Calculated properties

r2SCAN+rVV10 run on freestanding rutile-type TiO₂ (P42/mnm) nanosheet with (110) faces and a thickness of 6 cation layers, 2×1 supercell, non-passivated, 1 Zn_Ti and 1 V_O in each 38 Å² cell, dopants placed in the interior (middle) layers (remark: not checked against measurements) finished: ⟨ECoN⟩ of Zn = 4.8, average Zn bond length = 1.975 Å, mean net atomic charge of Zn from Bader analysis = 1.38 e, minimum distance between Zn and the oxygen vacancy = 2.03 Å, average change in bond vectors far from the dopants = 0.02 Å